Simulation summary

At the r2SCAN level, TaPd9Sn2 (P4/mmm, #123) shows a mean atomic volume of 15.8 Å^3/atom.